Simulation summary

crystal & space group & system & theory & remark & B 1s core-level shift (CLS) referenced to the ideal bulk crystal [eV] & initial-state component of the boron 1s XPS chemical shift, referenced to the defect-free host [eV] & final-state contribution to the B 1s core-level shift relative to the perfect crystal [eV] \\
\hline
h-boron nitride & P6$_3$/mmc & V$_{N}$–V$_{B}$ complex, at the measured lattice, charge 0, atom: B with 2 N at 1.44 to 1.49 Å and 1 B at 1.94 Å, 1.3 Å from the defect & r2SCAN ΔSCF & such values missed their lab check, which had only other elements & -0.28 & 0.26 & -0.54 \\